HfAuGa (space group #216) by r2SCAN meta-GGA (remark: without LO-TO splitting) -> highest zone-center phonon 175 cm⁻¹
InGaScP3 (space group P63mc) by HSE12 -> calculated smallest direct gap 1.920 eV
KAu2PSe4 (space group #23) by r2SCAN meta-GGA (remark: without LO-TO splitting) -> highest zone-center phonon 416 cm⁻¹
SnGe3Si6 (space group #160) by DFT-LDA -> volume 21.9 Å³ per atom
Mg2ZrTiO6 (space group #12) by rigid-ion Morse (force field) -> volume 11.1 Å³ per atom
YScAu2Ge2 (space group #156) by DFT (PBEsol) -> elastic constant C44 60.17 GPa, Poisson's ratio (Hill average) 0.291, longitudinal speed of sound in a polycrystal 4.312 km/s, transverse speed of sound in a polycrystal 2.341 km/s, elastic Debye temperature 290.2 K
Nb2ZnC (space group P63/mmc), +2% biaxial strain in the (10-10) plane by WC -> density of states within about 0.2 eV of the Fermi level 0.375 states/eV per atom, energy relative to the unstrained cell 10.80 meV/atom, mean in-plane stress, positive in tension 5.815 GPa
IrRhIn2 (space group #225) by TPSS -> formation energy -0.27 eV per atom